Simulation summary

DFT (r2SCAN) run on HfZr5C5 in C2/m finished: elastic stiffness C11 = 405 GPa, elastic stiffness C12 = 93.0 GPa, elastic stiffness C13 = 114 GPa, elastic stiffness C22 = 432 GPa, elastic stiffness C23 = 90.1 GPa, elastic stiffness C33 = 401 GPa
DFT (r2SCAN) run on Ir₂MgNb₂ in P4/mbm, tetragonal finished: Nb 4d PDOS at E_F (states/eV/Nb atom) = 0.91, Ir 5d PDOS at E_F (states/eV/Ir atom) = 0.37
hybrid DFT (HSE06) run on Eu₂MoO₆V in P1̄, triclinic finished: computed band gap E_g = 0.18 eV
DFT (r2SCAN) run on CGa₂Sc₆ in Fm3̄m, cubic (remark: metallic, and in good metals electrons carry most of the heat) finished: Pugh ratio (K/G) = 1.40, longitudinal elastic wave velocity (v_l) = 6.24 km s⁻¹, sound velocity v_T (shear mode) = 3.78 km s⁻¹, average elastic wave velocity v_m = 4.17 km s⁻¹, Debye temperature θ_D = 463 K, minimum phonon thermal conductivity = 1.1 W m-1 K-1